DFT results

1. Tl-Al compound Tl$_{3}$Al (space group P$\bar{6}$m2, No. 187): PBE (remark: doubtful) density of states within about 0.2 eV of the Fermi level 0.344 states/eV per atom
2. Ta$_{2}$Nb$_{4}$C$_{3}$ (tantalum niobium carbide) (space group C2/m, No. 12), 44% unlike-species pairs, C2/m ordering: PBEsol density of states within about 0.2 eV of the Fermi level 0.342 states/eV per atom, energy relative to the C2/m order with 50% unlike pairs -0.148 meV/atom
3. HgBa$_{2}$CuO$_{4}$ (mercury barium copper oxide) (space group P4/mmm, No. 123), +3% biaxial strain in (001), no Poisson relaxation: BLYP density of states within about 0.2 eV of the Fermi level 0.107 states/eV per atom, energy relative to the unstrained cell 16.94 meV/atom, mean in-plane stress, positive in tension 4.297 GPa
4. Hf-Ag compound Hf$_{2}$Ag (space group I4/mmm, No. 139): LDA density of states within about 0.2 eV of the Fermi level 0.421 states/eV per atom, mean Fermi velocity 4.843 10⁵ m/s